compound	space group	case	method	remark	result
orthorhombic SnTi₃O	No. 63	-	optPBE-vdW	-	DOS near EF (about ±0.4 eV) 0.817 states/eV per atom
La4AsTe3	Cmmm	-	GGA-PBEsol	-	DOS near EF (about ±0.4 eV) 0.552 states/eV per atom
tetragonal Cu₄Au₅Mg	No. 123	neutral vacant Mg site, periodic cell with 40 atoms	GGA-PBEsol	-	DOS near EF (about ±0.4 eV) 0.300 states/eV per atom
FeZrF6	Fm-3m	neutral Fe vacancy, 32-atom cell	r2SCAN+rVV10	doubtful: the run may have ended in a false, metastable or unconverged electronic or spin state	DOS near EF (about ±0.4 eV) 0.277 states/eV per atom
monoclinic MoTaN₂	No. 3	-	r2SCAN+SOC	-	DOS near EF (about ±0.4 eV) 0.380 states/eV per atom
PtTe	R-3m	Al substituting for Pt, 1 in 14	r2SCAN+D3(BJ)	-	DOS near EF (about ±0.4 eV) 0.459 states/eV per atom
Co2Ni2Si3Ge5	Cm	-	BEEF-vdW	-	DOS near EF (about ±0.4 eV) 0.297 states/eV per atom
cubic Ru₃TaB	No. 221	substitutional Mo on the Ta site, 1 in every 8 substituted	HSE	-	DOS near EF (about ±0.4 eV) 0.227 states/eV per atom
Hf3Nb3SnSi	R-3	-	WC	-	DOS near EF (about ±0.4 eV) 0.997 states/eV per atom
monoclinic Ni₅Pt₃GeSi₃	No. 6	-	r2SCAN+rVV10	-	DOS near EF (about ±0.4 eV) 0.221 states/eV per atom
tetragonal BiPd₉Ca₂	No. 123	substitutional Pt on the Pd site (site 1 of 4), 1 in every 18 substituted	DFT-LDA	-	DOS near EF (about ±0.4 eV) 0.704 states/eV per atom
monoclinic Ni₄TiZrHfAs₄	No. 6	-	GGA-PBEsol	doubtful: the average over energy may be far from the value at the Fermi level itself, and can even change the other way	DOS near EF (about ±0.4 eV) 0.409 states/eV per atom
MgAuCu2	P4/mmm	-	r2SCAN-L	-	DOS near EF (about ±0.4 eV) 0.312 states/eV per atom
SrLaCoH6	F-43m	neutral Co vacancy, 36-atom cell	rev-vdW-DF2	-	DOS near EF (about ±0.4 eV) 0.301 states/eV per atom; spin polarization around the Fermi energy 1.17 %; maximum local spin moment 0.080 μ_B
trigonal Al₃Pt₂Y	No. 164	substitutional Zn on the Al site, 1 in every 27 substituted	GGA-PBEsol	-	DOS near EF (about ±0.4 eV) 0.384 states/eV per atom
tetragonal NbTiBa₂O₆	No. 123	neutral vacant O site (next to 1 Nb and 1 Ti), periodic cell with 30 atoms	GGA-PBEsol	-	DOS near EF (about ±0.4 eV) 0.306 states/eV per atom
tetragonal Nb₄O₅	No. 137	substitutional N on the O site (site 1 of 2), 2.5% N-doped	HSE	-	DOS near EF (about ±0.4 eV) 0.184 states/eV per atom
L12 Pt₃Cr	-	substitutional Ge on the Pt site, 8.33% Ge-doped	HSE	doubtful: the cells may be in different spin or electronic states, so their differences needn't come from the stated change	DOS near EF (about ±0.4 eV) 0.590 states/eV per atom; spin polarization around the Fermi energy 56.00 %; cell spin magnetic moment 13.02 μ_B; maximum local spin moment 3.511 μ_B
rhombohedral Co₉MoWTa	No. 160	substitutional Nb on the Ta site, 1 in every 4 substituted	HSE	-	DOS near EF (about ±0.4 eV) 0.417 states/eV per atom
orthorhombic Ga₃Ba₂Si	No. 69	-	r2SCAN+SOC	-	DOS near EF (about ±0.4 eV) 0.422 states/eV per atom
tetragonal uranium oxytelluride	No. 129	neutral vacant U site, periodic cell with 24 atoms	r²SCAN	doubtful: the cells may be in different spin or electronic states, so their differences needn't come from the stated change	DOS near EF (about ±0.4 eV) 0.738 states/eV per atom
trigonal Al₅Si	No. 157	substitutional Ge on the Si site, 1 in every 12 substituted	r²SCAN	-	DOS near EF (about ±0.4 eV) 0.400 states/eV per atom
La2Ag2Al3	C2/m	Pb substituting for Al (5-fold site), 1 in 12	r²SCAN	-	DOS near EF (about ±0.4 eV) 0.569 states/eV per atom
orthorhombic SnCd₃S₂TeSe	No. 25	-	GGA-PBEsol	-	DOS near EF (about ±0.4 eV) 0.154 states/eV per atom; mixing energy relative to Cd₃SnS₂Se₂ and Cd₃SnS₂Te₂ in the Pmm2 structure 6.467 meV atom⁻¹
tetragonal IrCr₅	No. 123	neutral vacant Ir site, periodic cell with 24 atoms	r²SCAN	doubtful	DOS near EF (about ±0.4 eV) 0.554 states/eV per atom; spin polarization around the Fermi energy 50.05 %; cell spin magnetic moment 11.48 μ_B; maximum local spin moment 2.853 μ_B
tetragonal RhZrMg	No. 129	-	r2SCAN+SOC	-	DOS near EF (about ±0.4 eV) 0.576 states/eV per atom
tetragonal ordered Si₀.₅Sn₀.₅	No. 119	-	MGGAC	-	DOS near EF (about ±0.4 eV) 0.037 states/eV per atom
orthorhombic Pd₂Mo₂VTi	No. 74	-	vdW-DF2	-	DOS near EF (about ±0.4 eV) 0.746 states/eV per atom
monoclinic MnTi₂Se₆	No. 12	-	TASK	-	DOS near EF (about ±0.4 eV) 0.235 states/eV per atom; spin polarization around the Fermi energy 62.85 %; maximum local spin moment 3.666 μ_B
orthorhombic RhTa	No. 51	substitutional W on the Ta site (site 1 of 2), 1 in every 12 substituted	SOGGA	-	DOS near EF (about ±0.4 eV) 0.791 states/eV per atom
rhombohedral NbZr₄N₅	No. 166	neutral H interstitial, periodic cell with 30 atoms	r²SCAN	-	DOS near EF (about ±0.4 eV) 0.314 states/eV per atom
Mg4RhCu3	P4/mmm	-	GGA-PBEsol	-	DOS near EF (about ±0.4 eV) 0.396 states/eV per atom